Computed values

Within GGA-PBEsol, tetragonal Tl5AlBi6 [I4/mmm] (remark: doubtful) is found to have a density of states within about 0.4 eV of the Fermi level of 0.543 states/eV per atom.

Within GGA-PBE, Ru$_2$CoNiSi$_8$ [P2/m, No. 10] (under 6 GPa pressure) is found to have a density of states within about 0.4 eV of the Fermi level of 0.368 states/eV per atom.

Within LAK, Co$_6$ZrSiGe$_5$ [P6mm, No. 183] (+1.5% equibiaxial strain in (0001)) (remark: doubtful: the average over energy may be far from the value at the Fermi level itself, and can even change the other way) is found to have a density of states within about 0.4 eV of the Fermi level of 0.511 states/eV per atom.

Within r2SCAN+D3(BJ), Ga$_5$AlN$_5$P [P3m1, No. 156] (under 16 GPa pressure) is found to have a density of states within about 0.4 eV of the Fermi level of 0.050 states/eV per atom.

HfZr$_5$N$_6$ [P-6m2, No. 187] (+2% equibiaxial strain in (10-10)) was studied in GGA-PBEsol, where its density of states within about 0.4 eV of the Fermi level equals 0.293 states/eV per atom, its energy relative to the unstrained cell equals 16.05 meV/atom and its mean in-plane stress, positive in tension equals 10.77 GPa.

Within GGA-PBEsol, Ti$_4$Co$_7$Ge$_6$ [Im-3m, No. 229] (under 6 GPa pressure) (remark: doubtful) is found to have a density of states within about 0.4 eV of the Fermi level of 0.593 states/eV per atom.

Within r2SCAN meta-GGA, Rh$_5$PtB$_6$ [R32, No. 155] is found to have a density of states within about 0.4 eV of the Fermi level of 0.221 states/eV per atom.

Within PW91, Ti$_4$Nb$_2$C$_3$N$_3$ [Pm, No. 6] is found to have a density of states within about 0.4 eV of the Fermi level of 0.338 states/eV per atom.

MnCu$_7$Sb$_4$ [Amm2, No. 38] (+1% uniaxial strain parallel to [001]) was studied in GGA-PBE, where its density of states within about 0.4 eV of the Fermi level equals 0.400 states/eV per atom, its spin polarisation near the Fermi level equals -15.78 %, its largest spin moment on one atom equals 3.174 μB, its energy relative to the unstrained cell equals 0.439 meV/atom and its uniaxial stress, positive in tension equals 0.921 GPa.

PdNi$_7$Ge$_7$Si [Pm, No. 6] (+0.8% equibiaxial strain in (001)) was studied in GGA-PBE, where its density of states within about 0.4 eV of the Fermi level equals 0.343 states/eV per atom, its energy relative to the unstrained cell equals 1.118 meV/atom and its mean in-plane stress, positive in tension equals 1.638 GPa.

Co$_3$Ni$_2$Si$_{10}$ [C2/m, No. 12] was studied in DFT-LDA, where its density of states within about 0.4 eV of the Fermi level equals 0.216 states/eV per atom.

CdCo$_2$O$_3$ [C2/m, No. 12] was studied in GGA-PBE, where its density of states within about 0.4 eV of the Fermi level equals 0.627 states/eV per atom and its largest spin moment on one atom equals 2.358 μB.

Co$_4$IrSi$_{10}$ [C2/m, No. 12] was studied in GGA-PBE, where its density of states within about 0.4 eV of the Fermi level equals 0.360 states/eV per atom.

Within PBE+D3(BJ), TaWS$_2$Se$_2$ [P3m1, No. 156] (+1.2% uniaxial strain parallel to [1-100]) (remark: doubtful: the average over energy may be far from the value at the Fermi level itself, and can even change the other way) is found to have a density of states within about 0.4 eV of the Fermi level of 0.348 states/eV per atom.

Within GGA-PBE, Ti3C2Si [P63/mmc] (+0.8% biaxial strain in the (0001) plane) is found to have a density of states within about 0.4 eV of the Fermi level of 0.306 states/eV per atom.

CoAuAs$_2$S$_2$ [P2$_1$, No. 4] (-3% equibiaxial strain in (010)) was studied in GGA-PBE, where its density of states within about 0.4 eV of the Fermi level equals 0.491 states/eV per atom, its energy relative to the unstrained cell equals 19.64 meV/atom and its mean in-plane stress, positive in tension equals -6.381 GPa.

fcc elemental barium was studied in DFT-LDA, where its density of states within about 0.4 eV of the Fermi level equals 1.306 states/eV per atom and its energy relative to the bcc structure equals 85.25 meV/atom.

Within GGA-PBE, Ti$_2$NbN$_3$ [C2/m, No. 12] (C2/m atomic arrangement with 50% mixed pairs) is found to have a density of states within about 0.4 eV of the Fermi level of 0.452 states/eV per atom.

Within GGA-PBEsol, W$_5$HfCN$_5$ [P3m1, No. 156] is found to have a density of states within about 0.4 eV of the Fermi level of 0.456 states/eV per atom.

MoSn$_4$S$_{10}$ [P-3m1, No. 164] was studied in r2SCAN+rVV10 (remark: doubtful: the average over energy may be far from the value at the Fermi level itself, and can even change the other way), where its density of states within about 0.4 eV of the Fermi level equals 0.205 states/eV per atom.

Within r2SCAN+D3(BJ), Nb2S3Te [Pmn21] is found to have a density of states within about 0.4 eV of the Fermi level of 0.621 states/eV per atom.

NbZr$_3$O$_8$ [R-3m, No. 166] (under 5 GPa pressure) was studied in GGA-PBE (remark: doubtful), where its density of states within about 0.4 eV of the Fermi level equals 0.314 states/eV per atom.

Within GGA-PBE, HfW$_2$TiO$_8$ [Cmm2, No. 35] (+0.75% equibiaxial strain in (001)) is found to have a density of states within about 0.4 eV of the Fermi level of 0.429 states/eV per atom, an energy relative to the unstrained cell of 1.188 meV/atom and a mean in-plane stress, positive in tension of 2.527 GPa.

Within GGA-PBE, L10 PdAu (remark: doubtful: the average over energy may be far from the value at the Fermi level itself, and can even change the other way) is found to have a density of states within about 0.4 eV of the Fermi level of 0.718 states/eV per atom.